crystal, space group, system, method, remark, result
NdPt4In, F-43m, -, DFT-r2SCAN, -, lowest plasmon 12.70 eV
tungstia, P21/c, "oxygen-site chlorine, Wyck. 4e, frac. coords [0.25, 0.18, 0.49]", r2SCAN with HSE06 band edges, further charges may be stable, transition level above valence band (+1/0) 3.07 eV
NiIrGe, Pnma, -, DFT-r2SCAN, -, quadrupole coupling size (Ir) 161 MHz; highest NQR line (Ir) 80.7 MHz
SrZrSi2O7, C2, -, DFT-r2SCAN, -, "rms displacement at 298 K (Si, a) 0.060 Å; rms displacement at 298 K (Si, b) 0.065 Å; rms displacement at 298 K (Si, c) 0.062 Å; rms displacement at 298 K (O, a) 0.086 Å; rms displacement at 298 K (O, b) 0.084 Å; rms displacement at 298 K (O, c) 0.087 Å"
MgCu2-type ThRu2, -, -, DFT-r2SCAN, -, mean spins with what they induce (Ru) 0.25 μB
Na3NpSb2Te6, C2/m, 237Np Mössbauer spectrum, r2SCAN+rVV10, -, isomer shift against NpAl2 (Np) 22 mm/s
K2Au2SnS4, P-1, -, r2SCAN + SOC, -, "undoped Seebeck coefficient (best conducting, 900 K) -659 μV/K; undoped Seebeck coefficient (second, 900 K) -798 μV/K; undoped Seebeck coefficient (third, 900 K) -688 μV/K"
junction between In0.0625Al0.3125Ga0.625N and GaN grown on GaN(10−10), -, -, HSE06 + SOC, the electron barrier from the first layer into the second missed its lab check, electron barrier from the first layer into the second -0.130 eV
TiPd6Au, P4/mmm, -, DFT-r2SCAN, -, quadrupole coupling size (Au) 38.4 MHz; highest NQR line (Au) 19.2 MHz
CaIrZn3, Cmcm, -, DFT-r2SCAN, -, quadrupole coupling size (Ir) 731 MHz; highest NQR line (Ir) 376 MHz
HgPdRh2O6, Cmmm, -, DFT-r2SCAN, -, field gradient Vzz (Hg) 15.2 ×10²¹ V/m²; field gradient's asymmetry (Hg) 0.71; quadrupole coupling size (Hg) 142 MHz; highest NQR line (Hg) 76.9 MHz
tristrontium diphosphide, Ia-3, T = 600 K, r2SCAN+rVV10, -, frequency below which heat is carried (50%) 28 cm-1